Within r2SCAN on r2SCAN+rVV10 geometries, a C atom (in a molecule with no bond to the surface; bonded to 3 H and C; one of 2 alike) of intact adsorbed acetylacetone (enol) on α-cristobalite SiO2(101) with 4.9 single silanols per nm² (coverage 0.61 per nm²) is found to have a ground-state Bader charge of C of -0.06 e, a C Bader charge (core-hole state, incl. hole charge) of -1.14 e, a number of electrons gained by the adsorbate on core-hole formation from Bader analysis, which overestimates the charge transfer of 0.06 and an initial-state ΔBE(C 1s) range across like atoms (max − min) of 0.15 eV.